Computed values

* Li2ZrS3 in C2/m: r²SCAN bulk modulus K 51 GPa
* La6AgIn3Te14 in P3: r²SCAN bulk modulus K 34 GPa
* ordered PaSb0.5As0.5 in R-3m: r2SCAN+rVV10 bulk modulus K 110 GPa
* Rb2CdGeS4 in Pca21: r2SCAN+rVV10 bulk modulus K 28 GPa
* CaNb2CN2 in P63/mmc: r²SCAN bulk modulus K 232 GPa
* Zn4TeSe3 in P-43m: r2SCAN+rVV10 bulk modulus K 63 GPa
* LiTlGaSbO6 in R3: r2SCAN+rVV10 bulk modulus K 164 GPa
* Ta3WNi4B4 in Pm: r²SCAN bulk modulus K 301 GPa
* Y3NTe3 in P21/c: r2SCAN+rVV10 bulk modulus K 55 GPa
* ZnAl4 in I4/m: r²SCAN bulk modulus K 90 GPa
* Li3Y4MgSn4Bi4 in P-4m2: r2SCAN+rVV10 bulk modulus K 51 GPa
* K3BaTa4O12 in Im-3m: r²SCAN bulk modulus K 206 GPa